First-principles data

AlGaPSb in Cm, No. 8 by PET-OMAD-S (machine-learned potential) → Debye characteristic temperature from elastic data 319.1 K
scandium indium aluminum nitride ScInAlN$_3$ in C2/c, No. 15 by DFT-PBEsol → Debye characteristic temperature from elastic data 707.1 K
Y-Pd-Au-Ag compound YPdAuAg in I$\bar{4}$m2, No. 119 by DFT-PBEsol → Debye characteristic temperature from elastic data 238.4 K
tungsten antimonide W$_2$Sb$_3$ in C2/m, No. 12 by PET-MAD-S 1.6 (machine-learned potential) → Debye characteristic temperature from elastic data 269.1 K
hafnium nickel silicide HfNiSi$_3$ in Cmmm, No. 65 by DFT-PBEsol → Debye characteristic temperature from elastic data 488.8 K
Ca3PbGe2O8 in C2 by PBEsol0 → Debye characteristic temperature from elastic data 370.9 K
cadmium zinc telluride Cd$_3$Zn$_2$Te$_5$ in Cm, No. 8 by PET-MAD-S 1.6 (machine-learned potential) → Debye characteristic temperature from elastic data 178.2 K
tantalum niobium nitride Ta$_3$Nb$_5$N$_{12}$ in Pm, No. 6 by PET-OMAD-S (machine-learned potential) → Debye characteristic temperature from elastic data 621.5 K
NbPtPd4 in Cmmm by DFT-PBEsol → Debye characteristic temperature from elastic data 354.4 K
PoGa$_2$Se$_4$ in I4/m, No. 87 by DFT-PBEsol → Debye characteristic temperature from elastic data 202.3 K
Al$_2$AgCuS$_2$Te$_2$ in P1, No. 1 by GAM → Debye characteristic temperature from elastic data 250.4 K
ruthenium tungsten oxide RuWO$_5$ in Amm2, No. 38 by DFT-PBEsol → Debye characteristic temperature from elastic data 529.0 K
MgZnSe2 in Pm by PET-OMat-S+D3(BJ) (machine-learned potential) → Debye characteristic temperature from elastic data 249.0 K
cobalt vanadium sulfide CoV$_2$S$_4$ in C2/m, No. 12 by DFT-PBEsol → Debye characteristic temperature from elastic data 584.5 K
LaRuIn4 in Pmma by DFT-PBEsol → Debye characteristic temperature from elastic data 254.3 K
Ca$_3$BaSb$_2$O in I4mm, No. 107 by DFT-PBEsol → Debye characteristic temperature from elastic data 264.8 K
Ga$_2$SiSe in I$\bar{4}$2d, No. 122 by DFT-PBEsol → Debye characteristic temperature from elastic data 319.6 K
lanthanum lutetium iridium telluride LaLu$_5$IrTe$_2$ in Amm2, No. 38 by MACE-MPA-0 (machine-learned potential) → Debye characteristic temperature from elastic data 179.3 K
Y-Sc-Ir compound YScIr in Pnma, No. 62 by DFT-PBEsol → Debye characteristic temperature from elastic data 174.9 K
indium aluminum selenide InAlSe$_2$ in P$\bar{1}$, No. 2 by DFT-PBEsol → Debye characteristic temperature from elastic data 176.9 K
mercury zinc sulfide HgZnS$_2$ in Pmn2$_1$, No. 31 by DFT-PBEsol → Debye characteristic temperature from elastic data 232.1 K
calcium lanthanum silver telluride CaLaAgTe$_3$ in P2$_1$/m, No. 11 by DFT-r2SCAN → Debye characteristic temperature from elastic data 199.0 K
Ag-Sn compound Ag$_3$Sn$_4$ in C2/m, No. 12 by DFT-PBEsol → Debye characteristic temperature from elastic data 177.2 K
Ir-Zn-Ga compound Ir$_2$ZnGa in Cmmm, No. 65 by DFT-r2SCAN → Debye characteristic temperature from elastic data 362.1 K